compound	symmetry	case	theory	computed gap between filled and empty levels [eV]
In6P3As2Sb	P1	Ge substituting for As, 1 in 6	WC	0.000